DFT results

* rhombohedral F (R-3m), at 6 gigapascals: HSE06+D3 calculated E$_{gap}$ 5.41 eV
* cubic SnRu (Pm-3m): rev-vdW-DF2 calculated E$_{gap}$ 0.00 eV
* PbGe12Si3 (P3m1): DFT-LDA calculated E$_{gap}$ 0.00 eV
* rhombohedral ZnMgRbBO$_3$Br$_2$ (R3), using the KMgZnBO$_3$Br$_2$ cell parameters: vdW-DF-cx calculated E$_{gap}$ 4.33 eV
* monoclinic PbTl$_2$HgCl$_4$ (C2/m), (100) in-plane biaxial strain of -2%: GW (G0W0@HSE06) calculated E$_{gap}$ 3.22 eV
* cubic Ga$_2$Ir (Fm-3m): hybrid DFT (HSE06) calculated E$_{gap}$ 0.00 eV
* LaY2Cu3O6 (C2/m): DFT (r2SCAN) calculated E$_{gap}$ 2.85 eV
* trigonal Zn$_3$CdBe$_2$Te$_6$ (P3m1), +3% [1-100]/[11-20] shear strain: hybrid DFT (HSE06) calculated E$_{gap}$ 2.10 eV
* Mg5SeTe4 (I-4m2), on the lattice of Mg5STe4: hybrid DFT (HSE06) calculated E$_{gap}$ 3.20 eV
* monoclinic Ni$_3$CoMn (Cm): DFT (r2SCAN) calculated E$_{gap}$ 0.00 eV
* tetragonal Pd$_3$Fe$_2$Mn (P4/mmm): vdW-DF-C09 (remark: not the ground state) calculated E$_{gap}$ 0.00 eV
* cubic PdAuSb (F-43m): MS-B86bl calculated E$_{gap}$ 0.00 eV
* Zr3TiS8 (R-3m): r2SCAN+rVV10 calculated E$_{gap}$ 0.76 eV
* trigonal Sm$_2$BaO$_3$ (P-3m1): DFT (r2SCAN) calculated E$_{gap}$ 0.00 eV
* tetragonal RuHf$_2$ (P4/mmm), using the Ta$_2$Ru cell parameters: hybrid DFT (HSE06) calculated E$_{gap}$ 0.00 eV
* Ga4In2N2Sb3As (P1): hybrid DFT (HSE06) calculated E$_{gap}$ 0.00 eV
* cubic AlFeCo$_2$ (Fm-3m), -3.6% strain applied along the [001] axis: DFT (PBEsol) calculated E$_{gap}$ 0.00 eV
* rhombohedral ZnHf$_2$N (R-3m), (0001) in-plane biaxial strain of +2.4%: hybrid DFT (HSE06) calculated E$_{gap}$ 0.00 eV
* BiSeBr (R3m): HSE06+D3(BJ) calculated E$_{gap}$ 1.82 eV [lab value: BiSeBr (Pnma): optical gap 1.5 eV (light polarised E parallel to c)]
* rhombohedral Hg$_6$CdS$_7$ (R3m): mBEEF (remark: doubtful: so small a gap may close between the k-points) calculated E$_{gap}$ 0.08 eV
* triclinic SnAl$_2$Si$_3$O$_{11}$ (P1): DD-r2SCANH calculated E$_{gap}$ 6.34 eV
* rhombohedral SbN$_9$ (R-3), at 6 gigapascals: evGW@r2SCAN calculated E$_{gap}$ 4.24 eV
* Pb3Zn2Te5 (C2/m): DFT-LDA calculated E$_{gap}$ 0.00 eV
* orthorhombic Pd$_2$Nb (Immm): rev-vdW-DF2 calculated E$_{gap}$ 0.00 eV